Simulation summary

Crystal & Symmetry & Functional & Remark & Energy of mixing ΔE$_{mix}$ (reference states: SiO$_{2}$ and SnO$_{2}$, both in space group P63/mmc) [meV atom⁻¹] \\
\hline
O$_{4}$SiSn & P6$_{3}$mc, no. 186 & MS2 & doubtful: the cell and its end members may not have kept one structure & 24.85 \\